Computed values

GeLaPPd(100) (space group P4/nmm), 12.5 Å thick
functional: vdW-DF-cx
mean density of states in a window of roughly ±0.2 eV centred on E_F: 0.521 states/eV per atom

1T-ZrTe2 (space group P-3m1), Cu substituting for Zr, 1 in 9
functional: r²SCAN+rVV10
mean density of states in a window of roughly ±0.4 eV centred on E_F: 0.338 states/eV per atom

Bi2CaMgRb2 (space group P-4m2), neutral calcium on the magnesium site, 24-atom supercell, elemental reference states
functional: r²SCAN+D3(BJ)
defect formation enthalpy ΔH_f: -0.69 eV

Cd4HgSeTe4 (space group I-4), indium on the cadmium site, with 8.33% indium
functional: DFT (r2SCAN)
calculated maximum gap around the Fermi energy: 0.613 eV
calculated highest occupied to lowest unoccupied eigenvalue gap: 0.000 eV

Cu2GaGeLa (space group P4/nmm), aluminum on the gallium site, with 25% aluminum
functional: N12
mean density of states in a window of roughly ±0.4 eV centred on E_F: 0.443 states/eV per atom

GaGeLaZn2 (space group Cmme)
functional: hybrid DFT (HSE06)
mean density of states in a window of roughly ±0.4 eV centred on E_F: 0.175 states/eV per atom

CaCuSn (space group P4/nmm), nickel on the copper site, on 1 of 8 sublattice sites
functional: DFT (LDA)
mean density of states in a window of roughly ±0.4 eV centred on E_F: 0.528 states/eV per atom

Ba5Ga2Sb (space group Fmmm), neutral antimony-site vacancy, 32-atom supercell, elemental reference states
functional: DFT (r2SCAN)
defect formation enthalpy ΔH_f: 3.68 eV

BaMgO2(100) (space group P4/nmm), 11.8 Å thick
functional: DFT (r2SCAN)
conduction band minimum below the vacuum level: 0.92 eV

Sc6AlN7 (space group C2/m)
functional: DFT (PBEsol)
remark: without LO-TO splitting
maximum zone-center phonon frequency (no LO-TO splitting): 642 cm^-1

Co8InMn4Zn3 (space group Pm-3m)
functional: DFT (LDA)
calculated E_gap: 0.00 eV

Sr2TaNbN2O4 (space group I4)
functional: TPSS
ΔE_mix vs. I4cm SrNbNO2 and I4cm SrTaNO2: 1.227 meV per atom

CaGaZn3(100) (space group I4mm), 6.3 Å thick
functional: hybrid DFT (HSE06)
remark: doubtful: it includes the strain energy of another functional's geometry
specific surface energy: 0.98 J m-2

Ge6Lu4Rh7 (space group Im-3m), neutral native lutetium interstitial, 34-site supercell
functional: r²SCAN+SOC
mean density of states in a window of roughly ±0.4 eV centred on E_F: 0.334 states/eV per atom

YCu3Ga2 (space group Cmmm)
functional: r²SCAN+SOC
mean density of states in a window of roughly ±0.4 eV centred on E_F: 0.350 states/eV per atom

CoCu3(11-20) (space group P-6m2), 6.2 Å thick
functional: DFT (r2SCAN)
net magnetization: 0.47 μB/atom

Ga4N2PSb (space group Pmm2), neutral gallium on the phosphorus site, 32-site supercell
functional: v2-sregTM
mean density of states in a window of roughly ±0.4 eV centred on E_F: 0.144 states/eV per atom

CuFe3Sb12 (space group R-3), neutral copper on the antimony site (next to 1 Cu, 1 Fe and 2 Sb), 32-site supercell
functional: DFT (r2SCAN)
remark: doubtful
mean radial shift ⟨Δr⟩ of the defect's first neighbours (negative if inward): -0.067 Å
largest host-atom relaxation distance: 0.240 Å

YInO3 (yttrium indium oxide) (space group Pnma), (100) facet, 8.7 Å thick
functional: MS0
ionization energy: 5.91 eV

In2PPt8 (space group Cmmm), lead on the indium site, on 1 of 6 sublattice sites
functional: mBEEF
remark: doubtful: it includes the strain energy of another functional's geometry
energy of substitution: 1.46 eV

In3IrPdTi3 (space group P-6), zirconium on the titanium site, on 1 of 9 sublattice sites
functional: DFT (PBEsol)
energy of substitution: -0.21 eV

YCr2O6 (space group P-31m)
functional: DFT (r2SCAN)
unit-cell edge length a: 4.932 Å
unit-cell edge length c: 4.802 Å

Co6MoTi (space group Pmm2)
functional: EAM (force field)
atomic volume: 12.4 Å³/atom

FeCN2 (space group P63/mmc), (11-20) surface, 4.6 Å film
functional: DFT (PBEsol)
remark: not the ground state
net magnetization: 0.89 μB/atom

La2NiO6Ti (space group R-3), neutral oxygen-site vacancy, 30-site supercell
functional: DFT (r2SCAN)
remark: not the ground state
calculated maximum gap around the Fermi energy: 0.497 eV
calculated highest occupied to lowest unoccupied eigenvalue gap: 0.291 eV

AlPd4Ti3 (space group Pmma), neutral titanium-site vacancy (site 3 of 3), 32-site supercell
functional: HSE03
mean density of states in a window of roughly ±0.4 eV centred on E_F: 0.495 states/eV per atom
spin polarization near the Fermi level: 24.76 %
net spin magnetisation per cell: 9.903 μ_B
largest local spin magnetic moment μ_spin: 1.056 μ_B

CuF6KNaRb (space group F-43m)
functional: LDA+U
net magnetization: 0.20 μB/atom

MgPd4Sc2Sn(11-20) (space group R-3m), 9.1 Å thick
functional: DFT (r2SCAN)
mean density of states in a window of roughly ±0.2 eV centred on E_F: 0.469 states/eV per atom

NbS3SeSn (space group P3m1), nitrogen on the sulfur site (site 6 of 6), on 1 of 18 sublattice sites
functional: SevenNet-0 (machine-learned potential)
remark: doubtful: it includes the strain energy of another functional's geometry
energy of substitution: 0.28 eV

Al2Ge2O7 (space group Fd-3m)
functional: TM
formation energy: -2.08 eV per atom

B4NiPd7 (space group Cm)
functional: DFT (PBEsol)
formation energy: -0.25 eV per atom

B20 NiSi (space group P213), V substituting for Ni, 1 in 16
functional: DFT (r2SCAN)
energy of substitution: -0.74 eV